Within r²SCAN+rVV10, triclinic C11H20Cl3GaN2 (space group #2) is found to have an electron effective mass m* of 6.50 m_0.